| Crystal | Space group | System | Method | Remark | Result | observed |
|---|---|---|---|---|---|---|
| intermetallic Rh₃In₄ | No. 65 | - | WC | doubtful: it includes the strain energy of another functional's geometry | ΔH_f -0.41 eV atom⁻¹ | - |
| Ag₂GeS₃ | No. 9 | - | r2SCAN | - | ΔH_f -0.31 eV atom⁻¹ | Ag2GeS3 (Cmc21): formation enthalpy -0.342 eV/atom (298 K, EMF) |
| CdZn3S3Te | Cm | - | r2SCAN | - | volume per atom 23.1 Å³/atom | - |
| MgTe | F-43m | +0.8% biaxial strain in the (001) plane | vdW-DF-cx | - | theoretical electronic band gap 2.40 eV | unstrained MgTe (zincblende, F-43m): band gap 3.4 eV (direct, low temperature) |
| Ba4Mg2PtAuSn4 | Imm2 | - | PBEsol | - | Debye temperature Θ_D from the average sound velocity 156.1 K | - |
| intermetallic Ir₂PdGa₃ | No. 123 | - | PBEsol | - | near-Fermi-level density of states (DOS, window half-width ≈ 0.2 eV) 0.245 states/eV per atom; shear modulus (VRH average) 60.99 GPa; Young's modulus (Voigt–Reuss–Hill average) 166.7 GPa; C11 356.5 GPa; C12 106.4 GPa; C13 177.5 GPa | - |
| K₃GeSe₃ | No. 12 | -3.6% (010) biaxial strain, out-of-plane dimension fixed | GW (G0W0@r²SCAN) | - | theoretical electronic band gap 3.81 eV | - |
| Sn₂Rb₂PSb | No. 156 | - | HSE12 | - | theoretical electronic band gap 0.81 eV | - |
| TiO2 | R3m | - | r²SCAN+D3(BJ) | - | calculated density 3.925 g/cm3; mean NN distance 1.992 Å; a 2.859 Å; cell length c 14.31 Å; mean Ti-site bond distance (CN = 6) 1.992 Å | TiO2 (rutile, P42/mnm): density 4.17 g/cm³ |
| GaInSb₂Se₂Te₄ | No. 6 | - | HSE06+D3(BJ) | doubtful: it includes the strain energy of another functional's geometry | mixing energy relative to InSbSeTe₂ and GaSbSeTe₂ in the R3m structure 7.386 meV per atom | - |
| yttrium aluminum vanadium oxide (YAlV₂O₈) | No. 82 | - | SevenNet-0 (machine-learned potential) | - | lowest optical phonon frequency at Γ (imaginary shown as negative) -180.6 1/cm | - |
| copper vanadium oxide (CuV₂O₆) | No. 2 | under uniaxial strain of -1% in the [001] direction | MACE-MPA-0+D3(BJ) (machine-learned potential) | - | volume per atom 12.2 Å³/atom | - |